[r²SCAN] TbPtSn (P-62m): ρ × λ (worst axis) = 49.6 ×10⁻¹⁶ Ω m²
[r²SCAN+rVV10] Rb2MgNpS4 (P2/m): EFG tensor eigenvalue Vzz for Mg = -0.25 ×10²¹ V/m², ηQ(Mg) = 0.84, Mg quadrupolar coupling magnitude = 1.20 MHz, highest nuclear quadrupole resonance frequency of magnesium = 0.325 MHz
[r²SCAN] CrAlSi (Fdd2): unscreened plasma energy of the conduction electrons = 2.71 eV, minimum unscreened plasma energy over polarizations = 2.64 eV, lowest plasmon excitation energy = 20.14 eV, solar energy absorption of an opaque layer = 54 %, luminous transmittance of a 10 nm thick film = 30 %, hyperbolic bandwidth = 0.00 eV
[r²SCAN] Au6Zn12Ga (R-3): reflectivity (450 nm) = 73 %, reflectivity (550 nm) = 73 %, reflectivity (633 nm) = 71 %, reflectivity (650 nm) = 70 %
[r²SCAN] Sc3ZrRu4 (R-3m): DOS(EF) = 0.59 per eV per atom
[r²SCAN] La2W2N5 (P4/mmm): free-carrier plasma frequency = 3.89 eV, vF,rms = 5.91 ×10⁵ m/s, bulk resistivity × electron mean free path = 21.2 ×10⁻¹⁶ Ω m², minimum unscreened plasma frequency = 3.10 eV, ωp,max = 4.22 eV, ρ0λ along the best axis = 19.4 ×10⁻¹⁶ Ω m²
[r²SCAN+rVV10] Rb2AuI6 (P-1): volume = 44.0 Å3/atom
[r²SCAN] BaScNi4P4 (P4/mmm): volume-normalized absorption cross section of a small nanosphere in water (400–700 nm) = 21 μm²/μm³, volume-normalized absorption cross section of a small nanosphere in water (700–1350 nm) = 9.1 μm²/μm³